Calculated properties

amorphous Ge50Se29Te21; r2SCAN+rVV10 (remark: a learned potential made the glass); density: 5.109 g/cc; Young's modulus: 29.345 GPa; mean coordination number ⟨r⟩: 3.000; average bond distance: 2.580 angstrom; formation energy per atom (E_form): -0.037 eV/atom
a-Co17Fe67P11W5; DFT-r2SCAN (remark: a learned potential made the glass; some cells are partly ordered); density: 8.36 g/cc